compound; symmetry; system; theory; remark; result
N substituting for O near the a-Al₂O₃/a-InGa₃Zn₂O₈ interface; -; 0.7 Å from interface 1 in a-Al₂O₃, coordinated by 3 Al; HSE06; "one site in one model; includes a wider rearrangement of the stack; not converged with the cell's size; an unsure charge correction; this method missed its lab check"; "(+5/+4) charge transition level above the VBM of amorphous InGa₃Zn₂O₈ 1.43 eV; thermodynamic transition level (+5/+4), energy below the conduction band minimum of amorphous InGa₃Zn₂O₈ 1.43 eV; (+5/+4) charge transition level above the VBM of amorphous Al₂O₃ 1.15 eV; thermodynamic transition level (+5/+4), energy below the conduction band minimum of amorphous Al₂O₃ 4.28 eV; (+4/+1) charge transition level above the VBM of amorphous InGa₃Zn₂O₈ 1.46 eV; thermodynamic transition level (+4/+1), energy below the conduction band minimum of amorphous InGa₃Zn₂O₈ 1.40 eV"
hydroxylated bixbyite Y2O3(111), with 3.1 bridging OH per nm²; -; reaction O-H* + Ti(NMe2)4 → O-Ti(NMe2)3* + HNMe2 (first ligand exchange), 1.94 nm² cell; ωB97M-V//r2SCAN+rVV10; not checked against measurements; "energy of the separated products relative to the separated reactants -1.90 eV; reaction energy ΔE, separated reactants → adsorbed products (before desorption) -2.56 eV; product desorption energy 0.66 eV"
amorphous In-Ga-Zn oxide (In:Ga:Zn = 1:2:1); -; O atom (of those within 4 Å) whose 1s level changes most at interstitial H (charge -1); LAK on r2SCAN geometries; "such values missed their lab check; a learned potential made the glass; most sites include a lasting rearrangement of the glass; most sites probably have a lower form"; "mean magnitude of the ¹⁷O quadrupolar coupling constant C_Q over 31 sites 3.81 MHz; 31-site minimum of the magnitude of C_Q = eQV_zz/h for O-17 2.23 MHz; ¹⁷O C_Q magnitude (max of 31 sites) 6.14 MHz; ¹⁷O C_Q magnitude std. dev. (1σ, 31 sites) 1.05 MHz; 6-site mean of the magnitude of C_Q = eQV_zz/h for O-17 bound to 2 Ga and 1 Zn 4.64 MHz; 4-site mean of the magnitude of C_Q = eQV_zz/h for O-17 bound to 1 In and 2 Ga 3.97 MHz"
H loss from adsorbed Ni(CH₂CHCH₂)₂ to give Ni(CH₂CHCH₂)(CH₂CHCH)* and H* on the Ni/Si termination of NiSi(111) after preadsorption of 2.6 N(CH₃)₂/nm²; -; lateral cell area: 1.16 nm²; harmonic transition-state theory on optB88-vdW//rev-vdW-DF2; "the same calculation in rev-vdW-DF2 missed its lab check on clean surfaces' barriers; the layer rearranges into a higher form than its reference, and a lower one may exist; may be too fast, as any rise to the separated fragments isn't counted"; "200 °C forward rate constant, log10(k/s⁻¹) 5.0; 300 °C forward rate constant, log10(k/s⁻¹) 6.2; 400 °C forward rate constant, log10(k/s⁻¹) 7.1"
vanadium aluminium carbide (V₂AlC); #194; Cr diffusing by the vacancy mechanism, on the Al sublattice, in a pair with one Al vacancy; r2SCAN; not checked against measurements; E_b(solute–vacancy), with E_b > 0 for attraction -0.03 eV
the reaction SiI2* → SiI* + I* on Si/Ti-terminated Ti5Si3(0001); -; -; r2SCAN+rVV10//rev-vdW-DF2; "the same calculation in rev-vdW-DF2 missed its lab check; run without spin, with rev-vdW-DF2's change with spin added; the program warned about an electronic state; further bonds break past the saddle"; "E_a from the adsorbed reactant 1.09 eV; E_TS − E(gas-phase reactant) -3.15 eV"
CH₃CH₂O adsorbed on Ru(0001) already carrying 9.8 CO adsorbates per square nanometre; -; lateral cell area: 1.02 nm²; optB88-vdW//rev-vdW-DF2; the same calculation in rev-vdW-DF2 missed its lab check on clean surfaces; "E_form (ref. CH₄(g), H₂O(g), H₂(g)) 0.63 eV; change in adsorption energy relative to the clean surface (positive = weaker binding) 0.01 eV"
CF₄ on fluorinated bixbyite In₂O₃(111) (3.4 bridging F/nm²); -; molecular adsorption, coverage 0.56 nm⁻²; r2SCAN+rVV10; -; "sum of the net atomic Bader charges over the adsorbate -0.02 e; vacuum level shift upon adsorption -0.20 eV"
Hf₂Si₂O₅N₂ glass; -; reaction Hf-N + H2 → Hf-H + H-N of one molecule with one Hf-N bond, attack on Hf bonded to 5 O and 3 N, cleaving one typical 2.41 Å bond to N that carries 2 Si and 2 Hf, at 90°, 97° and 129° to that bond; r2SCAN+rVV10; "barely checked against measurements; a learned potential made the glass; other bonds change too; probably about 0.2 eV too low, to judge by coupled cluster on molecules; the search is unsure in glasses with a metal; the attacked bond doesn't fully break; the product is barely a minimum"; "E(TS) − E(free molecule) − E(empty glass) 2.38 eV; energy barrier relative to the most stable pre-reaction complex at the bond 1.94 eV"
non-crystalline In–Ga–Zn oxide with [In]:[Ga]:[Zn] = 3:1:2; -; "O atom (bonded to 4 In; 3.72 Å from the defect) at an O vacancy (charge +2; the missing O was bonded to 1 In, 1 Ga and 1 Zn; nearest metals Zn at 1.8 Å, Ga at 2.0 Å, In at 2.6 Å, In at 3.3 Å and In at 3.4 Å)"; r2SCAN; "such values missed their lab check; a learned potential made the glass; the structure isn't a minimum in HSE06"; "¹⁷O C_Q 5.08 MHz; EFG asymmetry parameter η 0.07"
uncovered (0001) face of cobalt; -; "Br atom (bonded to 3 Co of the surface; one of 3 alike) of reacted SiBr4 (split into BrSi (on Co) and 3 × Br (on Co)), surface coverage 1.19 nm⁻²"; RPBE ΔSCF on r2SCAN+rVV10 geometries; "not checked against measurements; other products may be lower"; Br 3d5/2 binding energy shift relative to Br bonded to Si in gas-phase SiBr₄ (work function of the adsorbate-free surface added) -2.65 eV
titanium(III) nitride (TiN); #225; random substitution of titanium by molybdenum, 12.0 defects per 100 lattice sites, i.e. 24% of the Ti sublattice; PBEsol; -; g(E_F), electronic density of states per atom at the Fermi level 0.36 states/(eV atom)